formula	space group	functional	result
WReB	Fmmm, orthorhombic	PBEsol with the coupling to phonons	Sommerfeld coefficient γ 7.56 mJ/(mol K²)
V2WOs2Si	P-3m1, trigonal	r2SCAN	volume 13.5 Å³/atom
NaSrSb	P-62m, hexagonal	r2SCAN	electron effective mass 0.28 m_e
AsTeI	C2/m	HSE06	theoretical least direct gap 1.41 eV